crystal  symmetry  case  functional  remark  result
HfZrO4  P21  interstitial Cu, an ordered alloy  HSE06 hybrid DFT  this charge state isn't settled  r$_{min}$(Cu–O), charge state q = -2 2.04 Å; r$_{min}$(Cu–O), charge state q = -3 2.02 Å
c-indium(III) oxide  -  Cu on the In site, on the 8a site with 6 O neighbours at a mean 2.18 Å  HSE06 hybrid DFT  this charge state isn't settled  r$_{min}$(Cu–O), charge state q = +1 1.97 Å; displacement of Cu from the lattice site in charge state +1 0.09 Å; r$_{min}$(Cu–O), charge state q = -1 2.05 Å; displacement of Cu from the lattice site in charge state -1 0.00 Å